At the rev-vdW-DF2 level, tetragonal BaGaAlS4 (#125) shows an energy of formation of -1.50 eV/atom.
At the PET-MAD-S 1.6 (machine-learned potential) level, In3Al3P5Bi (P3m1) shows an energy of formation of -0.39 eV/atom.
At the r²SCAN level, monoclinic HgZn2Se3 (#9) shows an energy of formation of -0.64 eV/atom.
According to AM05, monoclinic Ba2SrPbSe4 (#10) (remark: doubtful: it includes the strain energy of another functional's geometry) has an energy of formation of -1.64 eV/atom.
At the GGA-PBEsol level, Zr5Cr (Cmmm) (remark: doubtful: it relaxed to a cell whose proportions differ from the given one's by over 8%) shows an energy of formation of 0.11 eV/atom.
At the r²SCAN level, monoclinic Rb2WO2F4 (#12) shows an energy of formation of -2.76 eV/atom.
At the MS1 level, tetragonal TaV2N3 (#123) shows an energy of formation of -0.53 eV/atom.
According to HSE, monoclinic RbNa2Sc3Te6 (#8) has an energy of formation of -1.38 eV/atom.